Crystal	Symmetry	Functional	Remark	Mixing energy relative to GeS₂ and SnS₂ in the I-42d structure [meV/atom]
ordered Sn₀.₂₅Ge₀.₇₅S₂	C2	hybrid DFT (HSE06)	doubtful: it includes the strain energy of another functional's geometry	-0.675